* amorphous SiO2 with 4.1 OH per nm², etch step (*O)Si(OH)3 + H2O(g) → *OH + Si(OH)4(g) (H2O breaking the last Si-O back bond, with a neighbouring group of the surface as the proton's relay; once the site has reacted with 2 H2O), at the Si that starts bonded to O at 1.62, O at 1.63, O at 1.63 and O at 1.63 Å, whose 1.63 Å bond breaks, 1.45 nm² cell: HSE06-D3(BJ)//r²SCAN+rVV10 with a CCSD(T) cluster correction (remark: not checked against measurements; one patch of a glass that a learned potential made; one site of one small amorphous model; the surface is metastable, as it has a lower form) adsorption energy E_ads before reaction (negative = exothermic) -0.68 eV, reaction energy from separated reactants to separated products 0.81 eV, E(adsorbed products) − E(separated reactants) -0.09 eV, desorption energy E_des of the volatile product 0.90 eV
* Si(111), with one Cl on each top Si atom, etch step (*Si)3SiCl + HF(g) → (*Si)3SiF + HCl(g) (HF replacing Cl), 1.15 nm² cell: HSE06-D3(BJ)//r²SCAN+rVV10 with a CCSD(T) cluster correction (remark: not checked against measurements) adsorption energy E_ads before reaction (negative = exothermic) -0.12 eV, reaction energy from separated reactants to separated products -0.12 eV, E(adsorbed products) − E(separated reactants) -0.32 eV, desorption energy E_des of the volatile product 0.20 eV
* Si0.5Ge0.5(100)-(2×1) with one F per dimer atom, etch step (*Si)SiF3 + HF(g) → *SiH + SiF4(g) (HF breaking the last Si-Si back bond; once the site has reacted with 2 F2), site with one Si initially bonded to three F (1.56, 1.59, 1.60 Å) and one Si (2.34 Å), cell area 1.22 nm²: rev-vdW-DF2//r²SCAN+rVV10 (remark: not checked against measurements; one random arrangement of the alloy) E_ads before reaction (negative = bound) -0.43 eV, reaction energy from the separated reactants to the separated products -1.33 eV